Simulation summary

C20H28N6O6 (P-1, #2)
functional: r2SCAN+rVV10 shifted to the HSE06 gap
long-wavelength limit of the optical refractive index n_∞: 1.68
ion-clamped dielectric constant: 2.82
refractive index at a wavelength of 589 nm: 1.71
long-wavelength refractive-index anisotropy: 0.286
refractive-index anisotropy at 589 nm: 0.314
Abbe number V_d: 33